Within DFT-HSE06, TiSiC2 (space group #160) (remark: doubtful: it includes the strain energy of another functional's geometry) is found to have a formation energy of 0.41 eV/atom.

RuPdGe2Si2 (space group #166) was studied in DFT-HSE06 (remark: doubtful: it includes the strain energy of another functional's geometry), where its formation energy equals -0.20 eV/atom.

Within DFT-r2SCAN, Nb2HfO6 (space group C2/c) is found to have a formation energy of -3.07 eV/atom.

Within MS2, Cs2AuBi (space group Cmcm) (remark: doubtful: it includes the strain energy of another functional's geometry) is found to have a formation energy of -0.41 eV/atom.